Computed values

N_O in a-InGaZnO4, mean over 3 sites with 1 In + 2 Ga + 1 Zn around the replaced O by HSE06 (remark: a learned potential made the glass; not checked against measurements, and a related check on crystals missed; a single hole may be bound too weakly) -> trap depth E_c − E_t (+1/0) 0.75 eV, trap depth E_c − E_t (0/−1) 1.09 eV, trap level E_t − E_v (+1/0) 1.73 eV, trap level E_t − E_v (0/−1) 1.38 eV
Cl_O in amorphous In-Ga-Zn-O (In:Ga:Zn = 3:1:1), at an O site originally bonded to Ga at 1.83 Å, In at 2.07 Å, In at 2.20 Å by HSE06 (remark: a learned potential made the glass; not checked against measurements; one site in one model; includes a lasting rearrangement of the glass) -> trap depth E_c − E_t (+1/−1) -0.94 eV
F on O's site in amorphous In-Ga oxide (In:Ga = 1:5), at an O site originally bonded to Ga at 1.80 Å, Ga at 1.85 Å, Ga at 1.95 Å by DD-PBE0 (remark: a learned potential made the glass; not checked against measurements; one site in one model) -> trap depth E_c − E_t (+1/−1) 0.37 eV
H interstitial in an amorphous Ga-Zn mixed oxide (Ga:Zn = 2:1 by moles of metal), 168-atom sample no. 4 by HSE06 (relaxed in HSE06) (remark: a learned potential made the glass; not checked against measurements; the RPA puts such levels lower in energy) -> (+1/-1) transition level below the conduction band minimum (most stable site for each charge state, hydride only for charge -1) -0.26 eV, thermodynamic (+1/-1) level measured downwards from the conduction band minimum, with the site optimized separately for each charge state -0.25 eV